First-principles data

SrCaSn (100)/ZnSb2O6 (101) by r²SCAN+rVV10 -> work of separation 2.57 J/m², shortest distance across 2.06 Å, interface dipole -3.53 eV
Zr3Mg on amorphous HfO2 by r²SCAN (remark: a learned potential made the glass) -> work function of the parted electrode 3.457 eV, unrelaxed work of separation 2.694 J/m²
ZnO/Mg0.3125Cd0.0625Zn0.625O on ZnO(0001) by HSE06 + SOC (remark: this method failed a lab check: barrier for holes) -> hole barrier from the first layer into the second 0.138 eV
LaGa2/AlGaN2 (000-1) Schottky contact by r²SCAN with HSE06 band edges (remark: this method failed its lab check) -> electron barrier 1.97 eV, hole barrier 2.21 eV
AcBr3 (10-10)/P (010) interface by r²SCAN+rVV10 with HSE06 band edges -> valence offset (film less substrate) -2.99 eV, conduction offset (film less substrate) 1.54 eV
AlGaAs (Al fraction 0.4375)–InAlAs (In fraction 0.1875) heterointerface, strained to AlP0.75Sb0.25 (001) by HSE06 + SOC -> electron barrier from the first layer into the second -0.259 eV, hole barrier from the first layer into the second 0.162 eV, computed first layer's gap 1.925 eV, computed second layer's gap 1.829 eV
Ge_Ga at the Pd(001)/GaAs(001) interface, sheet concentration of 1.56×10¹⁴ atoms/cm² by r²SCAN (remark: an idealized interface; this method failed its lab check on Si and Ge) -> electron barrier 0.51 eV, hole barrier 0.45 eV
TaO2 (100)/AlGaN2 (100) [wurtzite (11-20)] by r²SCAN+rVV10 -> shortest distance across 1.75 Å, interface dipole 1.52 eV
Pd5In3 on Si(111) by r²SCAN -> interface energy 0.25 J/m²
monoclinic HfO2 (10-1)/TiAl (101) by r²SCAN+rVV10 (remark: an idealized interface; this method failed its lab check) -> inverse interface capacitance with relaxed ions -0.6 m²/F, added equivalent oxide thickness with relaxed ions -0.2 Å
Ir on AlSb(110) by r²SCAN with HSE06 band edges (remark: this method failed a lab check: a barrier's change between two contacts on one III–V crystal; this method failed a lab check: a barrier's change between two nitrides or other such compounds on Si or Ge) -> electron barrier 1.02 eV, hole barrier 0.55 eV
P21/c La2SiO5(100) on Fm-3m Ni(110) by r²SCAN+rVV10 (remark: an idealized interface; this method failed its lab check) -> inverse interface capacitance with relaxed ions 0.5 m²/F, added equivalent oxide thickness with relaxed ions 0.2 Å